With transition-state theory on rev-vdW-DF2//r2SCAN+rVV10, we obtain for the reaction O-H* + MoCl5 → O-MoCl4* + HCl at a full inhibitor layer of acetylacetone (enol) (bound by Hacac + OH* → C5H7O2* + H2O; 3.6 per nm²), less one molecule per cell, on amorphous Al2O3 with 7.2 OH per nm² (1.11 nm² cell, gas at 10 Pa) (remark: not checked against measurements; a product has no bond to the surface, and might desorb; a surface atom is drawn up, over an unknown barrier; from a constrained structure, not a true saddle; one patch of a glass that a learned potential made; the slab has a lower form; the top may be a constrained point on the way into the layer; with estimated vibrations) a log10 of the rate constant of the reverse reaction in s⁻¹ at 400 °C of 0.3. With transition-state theory on ωB97M-V//r2SCAN+rVV10, we obtain for the reaction [C6H5S]* + HfCl4 → Cl* + [C6H5S]HfCl3 at a full inhibitor layer of benzenethiol (bound by PhSH + OH* → C6H5S* + H2O; 4.2 per nm²) on a-HfO2 with a surface OH coverage of 6.7 per nm² (cell footprint 1.19 nm², gas pressure set to 10 Pa) (remark: not checked against measurements; in the adsorbed product the ligand only bridges to the surface; one patch of a glass that a learned potential made; other bonds change too; with estimated vibrations) a log10 of the rate constant of the reverse reaction in s⁻¹ at 250 °C of 6.0, an activation energy from the local Arrhenius slope for gaseous product desorption at 250 °C of 0.94 eV and a lg(k_des/s⁻¹) for gaseous product desorption, T = 250 °C of 10.6. Calculations on the reaction RuCp2 → C10H9Ru* + H* (by C-H scission, with further changes of bonds; RuCp2 = bis(cyclopentadienyl)ruthenium) on clean (001) surface of C54-TiSi2 (cell footprint 1.57 nm², gas pressure set to 10 Pa) with transition-state theory on rev-vdW-DF2//r2SCAN+rVV10 (remark: this method missed its lab check on sticking probabilities; a higher saddle may lie on the way; other bonds change too; the slab has a lower form) yield a log10 of the rate constant of the reverse reaction in s⁻¹ at 250 °C of 3.5 and a log10 of the fraction of impinging molecules that react at 250 °C of 0.0. With transition-state theory on rev-vdW-DF2//r2SCAN+rVV10, we obtain for the reaction HfCp(NMe2)3 → C11H22HfN3* + H* (by C-H scission; HfCp(NMe2)3 = (cyclopentadienyl)tris(dimethylamido)hafnium) at a full inhibitor layer of iodoethane (bound by EtI → C2H5* + I*; 2.7 per nm²), less one molecule per cell, on clean (111) surface of copper (cell footprint 1.48 nm², gas pressure set to 10 Pa) (remark: not checked against measurements; a product has no bond to the surface, and might desorb; with estimated vibrations) a log10 of the rate constant of the reverse reaction in s⁻¹ at 250 °C of 11.0. Calculations on the reaction Ru(EtCp)2 → C14H17Ru* + H* (by C-H scission; Ru(EtCp)2 = bis(ethylcyclopentadienyl)ruthenium) at a full inhibitor layer of (dimethylamino)trimethylsilane (bound by SiMe3(NMe2) + H* → SiC3H9* + C2H7N; 2.5 per nm²) on non-crystalline RuO2 skin on Ru(0001) carrying 3.8 OH groups per nm² (native oxide of ruthenium, modelled) (cell footprint 1.57 nm², gas pressure set to 10 Pa) with transition-state theory on r2SCAN+rVV10 (remark: not checked against measurements; a product has no bond to the surface, and might desorb; from a constrained structure, not a true saddle; one patch of a glass that a learned potential made; with estimated vibrations) yield a log10 of the rate constant of the reverse reaction in s⁻¹ at 250 °C of 9.3. Calculations on the reaction NH2* + OctPO3H2 → C8H18O3P* + NH3 (OctPO3H2 = octylphosphonic acid) on a-Si3N4 with an areal density of 4.3 per nm² for NH2 and 4.3 per nm² for NH (cell footprint 2.33 nm², gas pressure set to 10 Pa) with transition-state theory on HSE06-D3(BJ)//r2SCAN+rVV10 (remark: r2SCAN+rVV10 missed its lab check on sticking probabilities; its edge-sharing tetrahedra may be unusually reactive; one patch of a glass that a learned potential made; other bonds change too; the slab has a lower form; with estimated vibrations) yield a log10 of the rate constant of the reverse reaction in s⁻¹ at 250 °C of 3.9. With transition-state theory on rev-vdW-DF2//r2SCAN+rVV10, we obtain for the reaction MoF6 → MoF5* + F* on Ru(0001) + (2×2)-O_hcp at θ = 1/4 (cell footprint 1.01 nm², gas pressure set to 10 Pa) (remark: this method missed its lab check on sticking probabilities; a structure isn't fully relaxed) a log10 of the rate constant of the reverse reaction in s⁻¹ at 250 °C of 3.6. Calculations on the reaction O-H* + Ru(C6H6)(chd) → O-Ru(C6H6)(chd·H)* (Ru(C6H6)(chd) = (benzene)(1,3-cyclohexadiene)ruthenium) on a-Ta2O5 with a surface OH coverage of 4.7 per nm² (cell footprint 1.27 nm², gas pressure set to 10 Pa) with transition-state theory on ωB97M-V//r2SCAN+rVV10 (remark: r2SCAN+rVV10 missed its lab check on sticking probabilities; a lower path may exist; one patch of a glass that a learned potential made; the path runs on past a lower product; the slab has a lower form) yield a log10 of the rate constant of the reverse reaction in s⁻¹ at 250 °C of 12.0. With transition-state theory on r2SCAN+rVV10, we obtain for the reaction [C4H9S]* + WCl5 → Cl* + [C4H9S]WCl4 at a full inhibitor layer of butanethiol (bound by BuSH → C4H9S* + ½ H2; 5.6 per nm²), less one molecule per cell, on clean TiN (100) facet (cell footprint 1.78 nm², gas pressure set to 10 Pa) (remark: not checked against measurements; from a constrained structure, not a true saddle; in the adsorbed product the ligand only bridges to the surface; other bonds change too; the reference layer relaxed to a lower form; the top may be a constrained point on the way into the layer; with estimated vibrations) a log10 of the rate constant of the reverse reaction in s⁻¹ at 400 °C of 5.0. Calculations on the reaction Ru(EtCp)2 → C14H17Ru* + H* (by C-H scission; Ru(EtCp)2 = bis(ethylcyclopentadienyl)ruthenium) at a full inhibitor layer of aniline (bound by aniline → C6H6N* + ½ H2; 3.4 per nm²), less one molecule per cell, on bare WC(0001), ending in W (cell footprint 0.88 nm², gas pressure set to 10 Pa) with transition-state theory on rev-vdW-DF2//r2SCAN+rVV10 (remark: not checked against measurements; with estimated vibrations) yield a log10 of the rate constant of the reverse reaction in s⁻¹ at 250 °C of 4.5 and a log10 of the fraction of impinging molecules that react at 250 °C of 0.0. With transition-state theory on r2SCAN+rVV10, we obtain for the reaction O-H* + Hf(OtBu)4 → O-Hf(OtBu)3* + tBuOH (Hf(OtBu)4 = tetrakis(tert-butoxo)hafnium) on model native oxide of Cu: Cu2O(100), bridging OH coverage 5.6 per nm² (cell footprint 1.43 nm², gas pressure set to 10 Pa) (remark: this method missed its lab check on sticking probabilities; crowded by its periodic images) a log10 of the rate constant of the reverse reaction in s⁻¹ at 250 °C of 6.0 and a log10 of the fraction of impinging molecules that react at 250 °C of -0.1. With transition-state theory on rev-vdW-DF2//r2SCAN+rVV10, we obtain for the reaction Hf(MeCp)2Me(OMe) → C14H19HfO* + H* (by C-H scission; Hf(MeCp)2Me(OMe) = methoxo(methyl)bis(methylcyclopentadienyl)hafnium) at a full inhibitor layer of trimethoxy(propyl)silane (bound by Si(nPr)(OMe)3 → SiC5H13O2* + CH2O* + ½ H2; 2.0 per nm²) on clean (110) surface of tungsten (cell footprint 1.48 nm², gas pressure set to 10 Pa) (remark: not checked against measurements; a product has no bond to the surface, and might desorb; the reference layer relaxed to a lower form; with estimated vibrations) a log10 of the rate constant of the reverse reaction in s⁻¹ at 250 °C of 5.0.